| Formula | Case | Functional | Remark | Result |
|---|---|---|---|---|
| 1,5-cyclooctadiene adsorbed as an adlayer on Ru(0001) | 1.59 nm² cell, cod: 1,5-cyclooctadiene | r²SCAN+rVV10//rev-vdW-DF2 | not checked against measurements; lies above a mixture of thinner and denser layers in rev-vdW-DF2 | mean adsorption energy per adsorbate (negative if bound) (2.5 per nm²) -2.17 eV |
| CO/Mo(111) | 1.2 nm² of surface per periodic cell | rev-vdW-DF2 | the surface itself rearranges | mean adsorption energy per adsorbate (negative if bound) (19.1 per nm²) -1.02 eV |
| 1,5-cyclooctadiene adsorbed as an adlayer on Rh(111) | 1.01 nm² cell, cod: 1,5-cyclooctadiene | optB88-vdW//rev-vdW-DF2 | not checked against measurements | mean adsorption energy per adsorbate (negative if bound) (1.0 per nm²) -1.95 eV; mean adsorption energy per adsorbate (negative if bound) (2.0 per nm²) -1.73 eV; mean adsorption energy per adsorbate (negative if bound) (3.0 per nm²) -1.68 eV |
| C6H6 adlayer on the Si-terminated C54 TiSi2(111) surface | 1.82 nm² of surface per periodic cell | RPBE//rev-vdW-DF2 | not checked against measurements; a forced packing, past saturation | mean adsorption energy per adsorbate (negative if bound) (4.4 per nm²) 2.48 eV |
| CO(ads) layer on hex-MoSi2(10-11) (Si-term.) | 1.07 nm² of surface per periodic cell | optB88-vdW//rev-vdW-DF2 | not checked against measurements; the surface itself rearranges | mean adsorption energy per adsorbate (negative if bound) (11.2 per nm²) -0.67 eV |
| adsorbed C2H4 on Si-terminated IrSi(011), with lattice axes ordered b < a < c | 1.57 nm² of surface per periodic cell | rev-vdW-DF2 | not checked against measurements; a forced packing, past saturation | mean adsorption energy per adsorbate (negative if bound) (6.4 per nm²) -0.85 eV; mean adsorption energy per adsorbate (negative if bound) (7.6 per nm²) -0.24 eV |
| an adlayer of CO on Ni/Si-terminated NiSi(111) | 1.16 nm² cell | optB88-vdW//rev-vdW-DF2 | not checked against measurements | mean adsorption energy per adsorbate (negative if bound) (0.9 per nm²) -1.01 eV; mean adsorption energy per adsorbate (negative if bound) (3.5 per nm²) -1.15 eV; mean adsorption energy per adsorbate (negative if bound) (5.2 per nm²) -1.18 eV; mean adsorption energy per adsorbate (negative if bound) (6.9 per nm²) -1.03 eV; mean adsorption energy per adsorbate (negative if bound) (8.6 per nm²) -0.93 eV; mean adsorption energy per adsorbate (negative if bound) (10.4 per nm²) -0.83 eV |
| adlayer of NO on the Si-terminated (111) surface of CoSi2 | 1.12 nm² of surface per periodic cell | RPBE//rev-vdW-DF2 | not checked against measurements; the surface itself rearranges; lies above a mixture of thinner and denser layers in rev-vdW-DF2 | mean adsorption energy per adsorbate (negative if bound) (3.6 per nm²) -1.21 eV; mean adsorption energy per adsorbate (negative if bound) (5.4 per nm²) -1.17 eV |